DFT results

With r2SCAN meta-GGA, we obtain for Li3Cl2At in Imm2 an electron effective mass m* of 0.40 m0.